Simulation summary

ordered Hf0.25Zr0.5Ti0.25N (space group C2) | PW91 | electronic density of states near the Fermi level (within about 0.4 eV): 0.321 states/eV per atom
Sn2CdO3 (space group Cmme) | DFT-LDA | electronic density of states near the Fermi level (within about 0.4 eV): 0.184 states/eV per atom